Computed values

[DFT (r2SCAN)] orthorhombic GdRhSi(001) slab [Pnma, orthorhombic], outermost layer Gd, subsurface Si: azimuthally averaged tensile surface stress = 2.1 N/m
[DFT (r2SCAN)] CoPd [Cmcm], (021) surface, ending in Co over Pd: azimuthally averaged tensile surface stress = 1.6 N/m
[DFT (r2SCAN)] kappa-Hf9Mo4Si(10-11) slab, outermost layer half a plane of Mo, subsurface Hf: azimuthally averaged tensile surface stress = 2.2 N/m
[DFT (r2SCAN)] rock-salt ScS(111) slab, outermost layer half a plane of Sc, subsurface S: azimuthally averaged tensile surface stress = 0.2 N/m
[r2SCAN+rVV10] rhombohedral Sb3Se4(10-11) slab [R-3m, rhombohedral], outermost layer Sb, subsurface Se, Se, Sb and Se: azimuthally averaged tensile surface stress = 1.0 N/m
[DFT (r2SCAN)] rhombohedral SrRu2O8(01-12) slab [R-3, rhombohedral], outermost layer O, subsurface O, Ru, O, O and Sr: azimuthally averaged tensile surface stress = -0.1 N/m
[DFT (r2SCAN)] Ca3Ni4In4 [I-43m], (100) surface, ending in 2 In over 2 Ni: azimuthally averaged tensile surface stress = 0.5 N/m
[DFT (r2SCAN)] rhombohedral ZrTiN2(10-14) slab [R-3m, rhombohedral], outermost layer ZrTiN2, subsurface ZrTiN2: azimuthally averaged tensile surface stress = 4.1 N/m
[DFT (r2SCAN)] Sr3W2N6 [I4/mmm], (001) surface, ending in N over Sr: azimuthally averaged tensile surface stress = 0.6 N/m
[r2SCAN+rVV10] orthorhombic Rb3Cu2Cl7(010) slab [Ccce, orthorhombic], outermost layer Cl, subsurface Rb: azimuthally averaged tensile surface stress = 0.1 N/m
[DFT (r2SCAN)] hexagonal Ti2Sn(0001) slab [P63/mmc, hexagonal], outermost layer half a plane of Ti, subsurface TiSn: azimuthally averaged tensile surface stress = 1.0 N/m
[r2SCAN+rVV10] orthorhombic BaPdSb2(001) slab [Cmcm, orthorhombic], outermost layer BaPdSb2, subsurface BaPdSb2: azimuthally averaged tensile surface stress = 0.8 N/m
[DFT (r2SCAN)] CuAl2-type Ta2Ni(211) slab, outermost layer Ni, subsurface Ta: azimuthally averaged tensile surface stress = 3.2 N/m
[DFT (r2SCAN)] hexagonal TmCuSn(21-30) slab [P63/mmc, hexagonal], outermost layer Cu (out of CuSn), subsurface Sn (out of CuSn) and 2 Tm: azimuthally averaged tensile surface stress = 0.5 N/m
[DFT (r2SCAN)] ScGaO3 [C2/c], (100) surface, ending in Ga over O: azimuthally averaged tensile surface stress = -2.9 N/m
[DFT (r2SCAN)] Ba3ZrSn2O9 [P-3m1], (10-10) surface, ending in half a plane of O over BaSnO, 2 O and BaZrO: azimuthally averaged tensile surface stress = 0.0 N/m